Formula & Symmetry & Functional & Result & measured \\
\hline
Zr₂US₆ & P3̄1m, no. 162 & r²SCAN+rVV10 shifted to the HSE06 gap & n_∞ 2.69; high-frequency dielectric constant 7.24; 589 nm refractive index 3.38; zero-frequency electronic birefringence Δn(0) 0.613; birefringence at 589 nm 1.787; direct optical absorption onset E_onset at 1 μm⁻¹ 1.96 eV & - \\
Ni₃K₂F₈ & C2/m, no. 12 & r²SCAN+U shifted to the HSE06 gap & n_∞ 1.45; high-frequency dielectric constant 2.10; 589 nm refractive index 1.46; zero-frequency electronic birefringence Δn(0) 0.014; birefringence at 589 nm 0.015; Abbe coefficient 77 & - \\
Hg₂Zn₂O₂(SO₄)₂·H₂O & Pbcm, no. 57 & r²SCAN shifted to the HSE06 gap & n_∞ 1.79; high-frequency dielectric constant 3.19; 589 nm refractive index 1.81; zero-frequency electronic birefringence Δn(0) 0.096; birefringence at 589 nm 0.105; Abbe coefficient 46 & - \\
NiF₃ & C2/m, no. 12 & r²SCAN+U+rVV10 shifted to the HSE06 gap & n_∞ 1.74; high-frequency dielectric constant 3.03; 589 nm refractive index 1.80; zero-frequency electronic birefringence Δn(0) 0.324; birefringence at 589 nm 0.373; Abbe coefficient 17 & - \\
Ag₂SO₄ & I4̄2m, no. 121 & r²SCAN shifted to the HSE06 gap & n_∞ 1.75; high-frequency dielectric constant 3.05; 589 nm refractive index 1.77; zero-frequency electronic birefringence Δn(0) 0.034; birefringence at 589 nm 0.036; Abbe coefficient 42 & Ag2SO4 (Fddd): refractive index 1.758 \\
InCo₂CsCl₈ & R3̄, no. 148 & r²SCAN+U+rVV10 shifted to the HSE06 gap & n_∞ 1.80; high-frequency dielectric constant 3.24; 589 nm refractive index 1.84; zero-frequency electronic birefringence Δn(0) 0.017; birefringence at 589 nm 0.024; Abbe coefficient 29 & - \\
Rb₆OSI₂ & Fm3̄m, no. 225 & r²SCAN+rVV10 shifted to the HSE06 gap & n_∞ 1.72; high-frequency dielectric constant 2.96; 589 nm refractive index 1.82; direct optical absorption onset E_onset at 1 μm⁻¹ 2.01 eV; computed absorption onset relative to the band gap 0.05 eV; direct optical absorption onset E_onset at 10 μm⁻¹ 4.37 eV & - \\
MoSi₂O₆ & C2/c, no. 15 & r²SCAN+U shifted to the HSE06 gap & n_∞ 1.85; high-frequency dielectric constant 3.43; 589 nm refractive index 1.97; zero-frequency electronic birefringence Δn(0) 0.048; birefringence at 589 nm 0.106; direct optical absorption onset E_onset at 1 μm⁻¹ 1.99 eV & - \\